Computed values

According to HSE06, the (110) surface plane of PdNiSb (palladium nickel antimonide) in F4̄3m, No. 216 (8.3 Å thick film) has a vacuum work function of 4.8 eV.
According to LDA, a neutral missing Al atom (site 3 of 3) in Ga₃Al₄BN₈ in Cm, No. 8 (periodic cell with 32 atoms) (remark: doubtful: the cell, or its vacuum, may be too small for this result) has a total spin magnetic moment of the cell of 0.998 μB and a maximum site-projected spin moment of 0.309 μB.
At the HSE06 level, the (001) surface plane of Ti₃MoC₃ (titanium molybdenum carbide) in Cmcm, No. 63 (10.7 Å thick film) (remark: doubtful: it includes the strain energy of another functional's geometry) shows a surface energy σ of 1.9 J/m².
At the r2SCAN+rVV10 level, Si on the Sb site (site 4 of 5) in Ga₆PSb₅ in P3m1, No. 156 (1-in-15 replacement) shows a calculated E_gap (HOMO-LUMO) of 0.000 eV.
According to HSE06, Y on the U site in URu₂Si₂ (uranium ruthenium silicide) in C2/m, No. 12 (1-in-6 replacement) has a density of states within about 0.4 eV of the Fermi energy of 0.363 states/eV per atom, a spin polarisation in the vicinity of the Fermi level of 3.01 %, a total spin magnetic moment of the cell of 2.57 μB and a maximum site-projected spin moment of 2.077 μB.
At the r²SCAN level, the (100) surface plane of intermetallic Pd₄Cu₃In₂ in C2/m, No. 12 (8.0 Å thick film) shows a surface energy σ of 1.4 J/m².
At the PET-OMat-S (machine-learned potential) level, a neutral missing Co atom (site 2 of 3) in Ru₃Co₃Ge₂Si₄ in Amm2, No. 38 (36-site supercell, all Δμ = 0 relative to the elemental phases) shows an E_f of 0.8 eV.
At the BEEF-vdW level, a neutral missing Sr atom (9-fold site) in Sr₃Mn₂O₇ (strontium manganese oxide) in I4/mmm, No. 139 (48-site supercell, all Δμ = 0 relative to the elemental phases) (remark: not the ground state; doubtful: it includes the strain energy of another functional's geometry) shows an E_f of 7.4 eV.